DFT results

formula	space group	functional	result
KAg2RhF6	R-3	r2SCAN	Vzz(Rh) -0.57 ×10²¹ V/m²; asymmetry parameter of the electric field gradient at Rh 0.00; Vzz(F) 13.2 ×10²¹ V/m²; asymmetry parameter of the electric field gradient at F 0.19
NbPt5Al4	Pmmm	r2SCAN	mean Nb Bader volume 13.7 Å^3; mean Pt Bader volume 22.9 Å^3; mean Al Bader volume 5.0 Å^3
trigonal NaLuTe₂	P3̄m1, #164	r2SCAN+rVV10 shifted to the HSE06 gap	n∞ 2.61; ε_inf 6.79; index of refraction at 589 nm 2.89; static electronic birefringence 0.159; birefringence value (Δn) at λ = 589 nm 0.286; E_onset (direct absorption, α = 1/μm) 2.96 eV
rhombohedral La₆CoRhIr₂	R3, #146	r2SCAN	reflectance at 450 nm 49 %; reflectance at 550 nm 48 %; reflectance at 633 nm 49 %; reflectance at 650 nm 50 %
MgCr3O9	Cc	r2SCAN+U	mean Mg Bader volume 4.7 Å^3; mean Cr Bader volume 7.9 Å^3; mean O Bader volume 17.8 Å^3
TlPbTiBr6	P1	r2SCAN+U+rVV10	shortest Ti–Br bond length 2.53 Å; shortest Pb–Br bond length 2.93 Å; shortest Tl–Br bond length 3.22 Å
orthorhombic Nb₂CoIr₅	Amm2, #38	r2SCAN	density of states at the Fermi level 0.39 per eV per atom
orthorhombic EuIr₂B₂	Fddd, #70	r2SCAN	rigidity modulus 68.2 GPa; Young modulus 182 GPa; Poisson's ratio 0.34; ρ 12.3 g/cc; bulk modulus 187 GPa; universal elastic anisotropy index 1.2
V6FeIr	Pm-3	r2SCAN	absolute value of the spin moment μS at the Fe site (SOC included) 1.97 μB
cubic CoRhAl₂	Fm3̄m, #225	r2SCAN	relative change in magnetic moment per unit volumetric strain, (dM/M)/(dV/V) 3.01; bulk modulus 185 GPa
orthorhombic Ta₂ZnAl	Amm2, #38	r2SCAN	mean Bader effective charge QB of Ta 0.33 e; mean Bader effective charge QB of Zn -1.01 e; mean Bader effective charge QB of Al 0.36 e
Ta4MoMn	P4/mmm	r2SCAN	Fermi-level DOS including spin-orbit effects 0.59 per eV per atom
orthorhombic TiRh₂Al₈	Immm, #71	r2SCAN	mean Ti Bader volume 12.3 Å^3; mean Rh Bader volume 31.9 Å^3; mean Al Bader volume 11.5 Å^3
triclinic C₂₁H₁₈O	P1̄, #2	r2SCAN+rVV10	Vzz(O) -18.0 ×10²¹ V/m²; asymmetry parameter of the electric field gradient at O 0.29; absolute value of eQV_zz/h at the oxygen nucleus 11.1 MHz; maximum oxygen nuclear quadrupole resonance (NQR) frequency 3.29 MHz
monoclinic Li₃CoMnO₅	C2/m, #12	r2SCAN+U	VB1–VB2 splitting in the spin channel of the VBM 0.04 eV
orthorhombic Ba₄BiBr₃	Cmmm, #65	r2SCAN+rVV10	Fermi-level DOS including spin-orbit effects 0.49 per eV per atom